{"compound": "VSn2S3Se3", "space_group": "R3", "system": "-1.2% biaxial strain in the (0001) plane", "method": "r2SCAN+D3(BJ)", "remark": "without LO-TO splitting", "top zone-centre optical mode [1/cm]": 359}
{"compound": "Pb4SnS4Se", "space_group": "R-3m", "system": "+2% biaxial strain in the (0001) plane, other dimensions held", "method": "GGA-PBEsol", "lowest zone-centre optic mode frequency (negative when imaginary) [1/cm]": -38.39}
{"compound": "orthorhombic barium lead selenide (BaPb3Se4)", "space_group": "#65", "method": "r²SCAN", "remark": "doubtful", "me* [mₑ]": 0.17}
{"compound": "cubic barium aluminum niobate", "space_group": "#225", "system": "+3% strain along [111], no Poisson relaxation", "method": "LDA", "computed smallest valence-to-conduction band gap at the same k-point [eV]": 2.895}
{"compound": "tetragonal intermetallic Sc3Pt2Zn", "space_group": "#123", "method": "GGA-PBEsol", "bulk elastic modulus [GPa]": 122}
{"compound": "RbOsF6", "space_group": "R-3m", "method": "MS-B86bl", "remark": "doubtful", "me* [mₑ]": 8.96}
{"compound": "trigonal calcium manganese oxide (CaMn2O8)", "space_group": "#164", "method": "r2SCAN+D3(BJ)", "remark": "without LO-TO splitting", "top zone-centre optical mode [1/cm]": 1020}
{"compound": "B4 zinc(II) oxide", "system": "shear strain of +5.4% between the [1-100] and [11-20] directions", "observed": "unstrained ZnO (P63mc): band gap = 3.4 eV (298 K)", "method": "r²SCAN", "computed smallest valence-to-conduction band gap at the same k-point [eV]": 1.162}
{"compound": "triclinic Be2Zn3CdSe2S2Te2", "space_group": "#1", "method": "HSE", "me* [mₑ]": 0.18}
{"compound": "cubic intermetallic Pt7Au", "space_group": "#225", "method": "GFN1-xTB (tight binding)", "V/N [Å³/atom]": 17.3}
{"compound": "SrSn5Te6", "space_group": "C2/m", "method": "r2SCAN+rVV10+SOC", "heat of formation [eV/atom]": -0.53}
{"compound": "cubic molybdenum germanide (MoGe)", "space_group": "#198", "method": "HSE", "lowest zone-centre optic mode frequency (negative when imaginary) [1/cm]": 94.14}
{"compound": "AgCuGa2Te2S2", "space_group": "C2", "method": "PBE0", "computed electronic band gap [eV]": 1.70}
{"compound": "hexagonal scandium zirconium nitride (ScZrN)", "space_group": "#187", "method": "LDA", "heat of formation [eV/atom]": -1.54}
{"compound": "In2Sb2S3Te3", "space_group": "R-3m", "method": "LDA", "remark": "doubtful", "electronic DOS in a window of about ±0.2 eV centered on the Fermi energy [states/eV per atom]": 0.266}
{"compound": "defect chalcopyrite zinc indium selenide", "method": "GGA-PBEsol", "remark": "without LO-TO splitting", "top zone-centre optical mode [1/cm]": 216}
{"compound": "Ru2RhAl3", "space_group": "Cmmm", "system": "on the lattice of Ru2NiAl3", "method": "r²SCAN", "mean nearest-neighbor separation [Å]": 2.545, "mean bond length between the Rh site and its 14 nearest neighbours [Å]": 2.723}
{"compound": "orthorhombic HgZn3SeTe3", "space_group": "#25", "method": "Stillinger-Weber (force field)", "G_Hill [GPa]": 22.17, "Hill-averaged Young's modulus [GPa]": 59.03, "Poisson's ratio from the Hill-averaged bulk and shear moduli": 0.332, "longitudinal acoustic velocity (polycrystalline average) [km/s]": 3.723, "polycrystalline shear wave velocity [km/s]": 1.869, "ΘD (elastic) [K]": 205.3}
{"compound": "WNb", "space_group": "P21/m", "method": "SCAN+rVV10", "V/N [Å³/atom]": 16.5}
{"compound": "Nb7Ta", "space_group": "I4/mmm", "method": "GGA-PBEsol", "elastic constant C33 [GPa]": 270.5, "elastic constant C44 [GPa]": 23.94, "Poisson's ratio from the Hill-averaged bulk and shear moduli": 0.411, "longitudinal acoustic velocity (polycrystalline average) [km/s]": 4.864, "polycrystalline shear wave velocity [km/s]": 1.888, "ΘD (elastic) [K]": 245.3}
{"compound": "MgIr2Sn2", "space_group": "P-3m1", "system": "-0.75% biaxial strain in the (11-20) plane", "method": "GGA-PBEsol", "remark": "without LO-TO splitting", "top zone-centre optical mode [1/cm]": 309}
{"compound": "tetragonal yttrium hafnium nitride (Y2HfN3)", "space_group": "#139", "method": "HISS", "electronic DOS in a window of about ±0.2 eV centered on the Fermi energy [states/eV per atom]": 0.152}
{"compound": "monoclinic Cu2GeS3", "space_group": "Cc", "system": "+1.6% uniaxial strain along [001], other dimensions held", "method": "r²SCAN", "mean nearest-neighbor separation [Å]": 2.257, "minimum distance from Cu to its nearest neighbors [Å]": 2.288, "longest Cu bond length in the first coordination shell [Å]": 2.317}
{"compound": "rhombohedral YLuPdZnO6", "space_group": "#146", "method": "GGA-PBEsol", "relative permittivity εr (electronic contribution, averaged over directions)": 6.946, "orientationally averaged refractive index in the long-wavelength limit": 2.635}